Simulation summary

Crystal; Symmetry; Functional; Result; experimental value
In2 Mo15 V2; P4/mmm; r²SCAN; "density 9.48 g/cm³; energy above competing phases 75 meV/atom; cohesive energy 5.17 eV/atom; states at Fermi level 0.70 per eV per atom"; -
Al1 Co1 Ge1 O5; P-1; r²SCAN; "density 5.15 g/cm³; energy above competing phases 33 meV/atom; cohesive energy 5.40 eV/atom"; -
CsZr5N6; P63/mmc; r2SCAN+rVV10; "density 6.80 g/cm³; energy above competing phases 23 meV/atom; cohesive energy 6.71 eV/atom; states at Fermi level 0.23 per eV per atom"; -
Ga2 O12 Se3; R-3; r2SCAN+rVV10; "density 4.16 g/cm³; energy above competing phases -30 meV/atom; cohesive energy 3.93 eV/atom"; density = 4.13 g/cm³ (rhombohedral, powder, X-ray density)
Sc2GeTe; P4/nmm; r²SCAN; "density 5.10 g/cm³; energy above competing phases 113 meV/atom; cohesive energy 4.64 eV/atom; states at Fermi level 0.29 per eV per atom"; -
Co2 H2 Ni13 O32 Zn15; Cm; r2SCAN+U; "density 6.54 g/cm³; energy above competing phases 92 meV/atom"; -
Ca2Fe10O17; P321; r2SCAN+U; "density 4.69 g/cm³; energy above competing phases 58 meV/atom"; -
Bi1 Cu1 O2; P2₁/m; r2SCAN+U; density 7.80 g/cm³; -
A15 Ta₃Sb; -; r²SCAN; "density 15.08 g/cm³; energy above competing phases -7 meV/atom; cohesive energy 6.77 eV/atom; states at Fermi level 0.30 per eV per atom"; -
Cd1 Mg1 P2 Sr1; P2₁/c; PBEsol; "density 4.16 g/cm³; energy above competing phases -10 meV/atom"; -
TiV2Tc2; I4/mmm; r²SCAN; "density 8.21 g/cm³; energy above competing phases -35 meV/atom; cohesive energy 5.79 eV/atom; states at Fermi level 0.45 per eV per atom"; -
Li4 N19 Sc7 Zr10; P-3m1; r²SCAN; "density 5.55 g/cm³; cohesive energy 6.42 eV/atom; states at Fermi level 0.173 per eV per atom"; -
Zr2TaSn2C2; R-3m; r²SCAN; "density 8.80 g/cm³; cohesive energy 6.48 eV/atom; states at Fermi level 0.292 per eV per atom"; -
CuInSiS4; I-4; r2SCAN+rVV10; "density 3.86 g/cm³; energy above competing phases 13 meV/atom; cohesive energy 4.10 eV/atom"; -
O3 Pd1 Si1; R-3; r²SCAN; "density 3.65 g/cm³; energy above competing phases 128 meV/atom; cohesive energy 5.38 eV/atom"; -
Ag16 In16 S15 Se16 Te1; P2; HSEsol; "density 5.49 g/cm³; energy above competing phases 5 meV/atom"; -
Na1 Pd4 Si4; I422; r²SCAN; "density 5.93 g/cm³; cohesive energy 4.53 eV/atom; states at Fermi level 0.142 per eV per atom"; -
Ca1 Ga2 Sb2; R-3m; r2SCAN+rVV10; "density 5.11 g/cm³; energy above competing phases 13 meV/atom; cohesive energy 3.32 eV/atom; states at Fermi level 0.04 per eV per atom"; -
Br5 Cs2 Tl1; Pnma; r2SCAN+rVV10; "density 4.83 g/cm³; energy above competing phases 5 meV/atom; cohesive energy 2.80 eV/atom"; -
In1 Pb3 Te4; Pm-3m; r²SCAN; "density 7.62 g/cm³; energy above competing phases 47 meV/atom; cohesive energy 2.94 eV/atom; states at Fermi level 0.23 per eV per atom"; -
Ru1 Si1 Sr1; P4/nmm; r2SCAN+rVV10; "density 5.22 g/cm³; energy above competing phases -12 meV/atom; cohesive energy 5.11 eV/atom; states at Fermi level 0.32 per eV per atom"; -
Ni1 Pt2 Si6; Immm; r²SCAN; "density 7.59 g/cm³; energy above competing phases 37 meV/atom; cohesive energy 5.28 eV/atom; states at Fermi level 0.25 per eV per atom"; -
Hf2 Rh2 Sn1 Te1; P-4m2; r²SCAN; "density 10.90 g/cm³; energy above competing phases -42 meV/atom; cohesive energy 5.81 eV/atom"; -
Ca1 Hf1 Lu2 Se6; C2/m; r²SCAN; "density 6.24 g/cm³; energy above competing phases 8 meV/atom; cohesive energy 5.20 eV/atom"; -